Simulation summary

formula, space group, case, functional, remark, result
Rh₅Bi₈, "P1̄, no. 2", -, r2SCAN+rVV10, -, V/N 24 Å^3/atom
TmPS, "Pnma, no. 62", -, HSE, 4f levels left out, theoretical electronic band gap 0.4 eV
CaNiO3, Pnma, "(021) surface, no spin", r²SCAN, -, surface energy γ 1.4 J m-2
NdYBI₈, "C2, no. 5", -, HSE, 4f levels left out, theoretical electronic band gap 3.4 eV
Cr₃Pt₂N₂, "P3̄m1, no. 164", -, GGA-PBEsol, -, calculated density 13.11 g/cc; energy above the convex hull of competing phases 7 meV/atom; D(E_F) 0.88 per eV per atom
Zr₇Sn₁₅TaTcO₄₈, "P1, no. 1", -, r²SCAN, -, calculated density 6.54 g/cc; energy above the convex hull of competing phases 123 meV/atom; E_coh 5.66 eV atom⁻¹
Ti(CO3)2, P21/c, -, r²SCAN, -, V/N 11 Å^3/atom
La₂AcNi₆B₆C₃, "Fmmm, no. 69", "(111) facet, no spin", r²SCAN, -, surface energy γ 1.5 J m-2